Calculations on cuprite (dicopper oxide) (biaxial ε_∥ = +3%, (111) plane) with HSE yield a calculated energy band gap of 1.9 eV. Measurements on unstrained Cu2O (Pn-3m) find a band gap of 2.17 eV (300 K, direct).
Calculations on Pb5SSe3Te (R3m) with SCAN0 yield a calculated energy band gap of 1.6 eV.
With HSE, we obtain for IrMoTa2 (P4/mmm) (constrained to the Ta2MoCo lattice) a calculated energy band gap of 0.0 eV.
With SCAN+rVV10, we obtain for Ga2Sr3O6 (I4/mmm) a calculated energy band gap of 1.7 eV.
With MS-B86bl, we obtain for TiIr6Rh (Fm-3m) a calculated energy band gap of 0.0 eV.
Calculations on YSnSb2 (P4/mmm) with DFT-LDA yield a calculated energy band gap of 0.0 eV.
Calculations on ZnCaBaSb2 (Cmc21) with HSE yield a calculated energy band gap of 0.6 eV.
With HISS, we obtain for Au3Li3H4F2 (Cm) a calculated energy band gap of 2.0 eV.